{"formula": "Fr2Sb3 (francium antimonide)", "sg": "No. 69", "xc": "TASK", "calculated band gap [eV]": 0.8}
{"formula": "CuAlTe2", "sg": "I-42d", "xc": "DFT-HSE06", "calculated largest E_g near the Fermi energy [eV]": 2.173, "calculated occupied-unoccupied gap [eV]": 2.173, "expt.": "band gap = 2.06 eV (approximate)"}
{"formula": "Sn4S5", "sg": "I4/m", "case": "neutral H interstitial, 36-atom cell", "xc": "DFT-PBEsol", "DOS within ~0.4 eV of E_F [states/eV per atom]": 0.363}
{"formula": "MnFeAlB2 (manganese iron aluminum boride)", "sg": "No. 12", "xc": "DFT-PBEsol", "DOS within ~0.4 eV of E_F [states/eV per atom]": 0.514, "spin polarisation near the Fermi level [%]": 25.52, "highest spin magnetic moment among all atomic sites [Bohr magnetons]": 1.047, "ΔE_mix vs. Cmmm Mn2AlB2 and Cmmm Fe2AlB2 [meV atom⁻¹]": 10.22}